Calculated properties

Formula, Space group, Case, Functional, Remark, Result
AuAg3, R-3m, "(11-20) surface, 5.8 Å film", DFT (LDA), -, E_vac − E_F 4.5 eV
anatase-type ZrO2, I41/amd, "(100) surface, 6.0 Å film", DFT-PBE, -, ionization energy 6.5 eV
TiSi, -, "(010) film, about 7 Å thick, with Cu for the outermost Si", AM05, -, electronic density of states near the Fermi level (within about 0.2 eV) 1.090 states/eV per atom; largest local magnetic moment (spin contribution) 0.004 μ_B
Zr₂La₂O₇ pyrochlore, -, "Ga on the Zr site (GaZr), 1 in every 8 substituted", DFT-PBEsol, -, computed widest band gap in the vicinity of the Fermi level 3.813 eV; computed E_gap (HOMO-LUMO) 0.000 eV
CdZn3Te4, P3m1, "neutral Zn vacancy (site 2 of 3), 32-atom cell, from the pure elements", DFT-PBE, doubtful: it includes the strain energy of another functional's geometry, formation enthalpy 2.0 eV
Mg₂SiO₄, Pbam, "neutral O vacancy (VO) (3-fold site), relative to the pure elements, supercell of 28 atoms", DFT-PBEsol, -, formation enthalpy 6.6 eV
SnGeBi4S8, C2/m, "sheet, 1 layer", rVV10, -, heat of formation -0.4 eV per atom
TiV3Al2C2, P3m1, "Cd substituting for Al (next to 6 Al and 6 V), 1 in 8", AM05, doubtful: it includes the strain energy of another functional's geometry, substitutional energy 1.0 eV
HfTi2N3, C2/c, "(010) surface, 9.2 Å film", PET-OMat-S (machine-learned potential), -, surface energy σ 2.4 J/m2
gallium aluminum oxide GaAlO₃, R3̄, "(0001) facet, t_film = 13.4 Å", HSE06@PBE, -, electron affinity 2.6 eV
tantalum niobium nitride TaNb₂N₃, P6̄2m, -, DFT-PBEsol, -, unit-cell edge length a 5.078 Å; cell length c 2.862 Å
ordered CdTe₀.₂₅S₀.₇₅, Pm3̄m, -, DFT-PBEsol, doubtful: the cell and its end members may not have kept one structure, ΔE_mix vs. Fm3̄m CdTe and Fm3̄m CdS 79.33 meV/atom